Simulation summary

Task: estimate the HSE06 result for Ba on K's site in K2LiAlH6 [R-3m] (site 6c at 0 0 0.13).
Answer: ε(+1/0) − E_v 3.59 eV and E_c − ε(+1/0) 0.10 eV

Q: What does r²SCAN with HSE06 band edges give for the point defect Cl_O in zircon-type LuVO4 (remark: further charges may be stable)?
A: The ε(+1/0) − E_v is 3.29 eV and the E_c − ε(+1/0) is 1.19 eV.

Q: What does HSE06 give for Mg on the Sm site in triclinic samarium borate (crystallographic site 2i, (x, y, z) = (0.06, 0.35, 0.27)) (remark: further charges may be stable; 4f levels left out)?
A: The ε(0/−1) − E_v is 1.00 eV and the E_c − ε(0/−1) is 5.97 eV.

Q: What does r²SCAN with HSE06 band edges give for O vacancy in Lu4Zr3O12 [P1] (site 1a at 0.57 0.12 0.46) (remark: further charges may be stable)?
A: The ε(−1/−2) − E_v is 5.24 eV and the E_c − ε(−1/−2) is 0.71 eV.